First-principles data

formula	space group	method	result
Ba3HoInS6	R-3c	r2SCAN+rVV10 shifted to the HSE06 gap	refractive index at long wavelengths 2.33; electronic permittivity 5.41; refractive index at 589 nm 2.44; birefringence at long wavelengths 0.083; birefringence at 589 nm 0.109; Abbe number 16
ordered Cs0.5K0.5I	R-3m	r2SCAN shifted to the HSE06 gap with spin–orbit coupling	refractive index at long wavelengths 1.72; electronic permittivity 2.95; refractive index at 589 nm 1.76; birefringence at long wavelengths 0.006; birefringence at 589 nm 0.007; Abbe number 26
perovskite CdSnO3	-	r2SCAN shifted to the HSE06 gap	refractive index at long wavelengths 2.04; electronic permittivity 4.17; refractive index at 589 nm 2.10; birefringence at long wavelengths 0.009; birefringence at 589 nm 0.005; onset of direct absorption at 1 per μm 3.28 eV
C18H26N2O20Yb2	P-1	r2SCAN+rVV10 shifted to the HSE06 gap	refractive index at long wavelengths 1.57; electronic permittivity 2.46; refractive index at 589 nm 1.58; birefringence at long wavelengths 0.168; birefringence at 589 nm 0.177; Abbe number 61